ZnO2 (Pa-3) (temperature: 600, bands: hse06, doping: 21) was studied in r²SCAN's bands fitted to HSE06's (with spin-orbit coupling), where its band gap (+) or band overlap (−) of the band structure used, in HSE06 with SOC equals 4.51 eV.
Within r²SCAN's bands fitted to HSE06's (with spin-orbit coupling), AgBiTe2 (R3m, no. 160) (temperature: 300, bands: hse06, doping: 20) is found to have a band gap (+) or band overlap (−) of the band structure used, in HSE06 with SOC of 0.17 eV.
CuAuWTe4 (I222, no. 23) (temperature: 600, bands: hse06, doping: 19) was studied in r²SCAN's bands fitted to HSE06's (with spin-orbit coupling), where its band gap (+) or band overlap (−) of the band structure used, in HSE06 with SOC equals 0.94 eV.
Within r²SCAN's bands fitted to HSE06's (with spin-orbit coupling), As2S3 (P6_3cm, no. 185) (temperature: 600, bands: hse06, doping: 21) is found to have a band gap (+) or band overlap (−) of the band structure used, in HSE06 with SOC of 2.31 eV.
Within r²SCAN's bands fitted to HSE06's (with spin-orbit coupling), LiAuGa2Te4 (I-42m) (temperature: 600, bands: hse06, doping: 19) is found to have a band gap (+) or band overlap (−) of the band structure used, in HSE06 with SOC of 0.73 eV.
Within r²SCAN's bands fitted to HSE06's (with spin-orbit coupling), beta-PtO2 (Pnnm) (temperature: 600, bands: hse06, doping: 21) is found to have a band gap (+) or band overlap (−) of the band structure used, in HSE06 with SOC of 2.04 eV.
TiMoTeSeS2 (P-3m1, no. 164) (temperature: 300, bands: hse06, doping: 20) was studied in r²SCAN's bands fitted to HSE06's (with spin-orbit coupling), where its band gap (+) or band overlap (−) of the band structure used, in HSE06 with SOC equals 0.06 eV.
tetragonal WSi2 (I4/mmm, no. 139) was studied in r²SCAN's bands fitted to HSE06's (with spin-orbit coupling), where its band gap (+) or band overlap (−) of the band structure used, in HSE06 with SOC equals -1.37 eV.
Within r²SCAN's bands fitted to HSE06's (with spin-orbit coupling), Tl3InTe4 (I-42m) (temperature: 600, bands: hse06, doping: 20) is found to have a band gap (+) or band overlap (−) of the band structure used, in HSE06 with SOC of 0.28 eV.
AgCuHgSnTe4 (I-4) was studied in r²SCAN's bands fitted to HSE06's (with spin-orbit coupling), where its band gap (+) or band overlap (−) of the band structure used, in HSE06 with SOC equals 0.10 eV.
BiCuTe2 (R3m, no. 160) (temperature: 300, bands: hse06, doping: 20) was studied in r²SCAN's bands fitted to HSE06's (with spin-orbit coupling), where its band gap (+) or band overlap (−) of the band structure used, in HSE06 with SOC equals 0.01 eV.
Within r²SCAN's bands fitted to HSE06's (with spin-orbit coupling), V2O5 (P4_2/mbc, no. 135) (temperature: 900, bands: hse06, doping: 19) is found to have a band gap (+) or band overlap (−) of the band structure used, in HSE06 with SOC of 2.74 eV.
realgar (As4S4) was studied in r²SCAN's bands fitted to HSE06's (with spin-orbit coupling), where its band gap (+) or band overlap (−) of the band structure used, in HSE06 with SOC equals 2.53 eV.
Within r²SCAN's bands fitted to HSE06's (with spin-orbit coupling), NiHf2S4 (Fd-3m, no. 227) is found to have a band gap (+) or band overlap (−) of the band structure used, in HSE06 with SOC of 0.03 eV.
Mg5Bi2Sb8 (I4122) (temperature: 900, bands: hse06, doping: 19) was studied in r²SCAN's bands fitted to HSE06's (with spin-orbit coupling), where its band gap (+) or band overlap (−) of the band structure used, in HSE06 with SOC equals 1.05 eV.
SrZrN2 (R-3m, no. 166) (temperature: 300, bands: hse06, doping: 19) was studied in r²SCAN's bands fitted to HSE06's (with spin-orbit coupling), where its band gap (+) or band overlap (−) of the band structure used, in HSE06 with SOC equals 1.13 eV.
ZnGa2SiN4 (I-4) (temperature: 600, bands: hse06, doping: 21) was studied in r²SCAN's bands fitted to HSE06's (with spin-orbit coupling), where its band gap (+) or band overlap (−) of the band structure used, in HSE06 with SOC equals 3.72 eV.
Within r²SCAN's bands fitted to HSE06's (with spin-orbit coupling), TiS2 (Cmce) (temperature: 600, bands: hse06, doping: 21) is found to have a band gap (+) or band overlap (−) of the band structure used, in HSE06 with SOC of 0.43 eV.
K2SbAsS4 (Pc) (temperature: 600, bands: hse06, doping: 21) was studied in r²SCAN's bands fitted to HSE06's (with spin-orbit coupling), where its band gap (+) or band overlap (−) of the band structure used, in HSE06 with SOC equals 2.47 eV.
Within r²SCAN's bands fitted to HSE06's (with spin-orbit coupling), cubic GeTe (temperature: 300, bands: hse06, doping: 19) is found to have a band gap (+) or band overlap (−) of the band structure used, in HSE06 with SOC of 0.29 eV.
Within r²SCAN's bands fitted to HSE06's (with spin-orbit coupling), Li3Ti5Co3Ni2Ge5 (C2, no. 5) is found to have a band gap (+) or band overlap (−) of the band structure used, in HSE06 with SOC of 1.34 eV.
Ag2GeTe3 (Cc, no. 9) was studied in r²SCAN's bands fitted to HSE06's (with spin-orbit coupling), where its band gap (+) or band overlap (−) of the band structure used, in HSE06 with SOC equals 0.27 eV.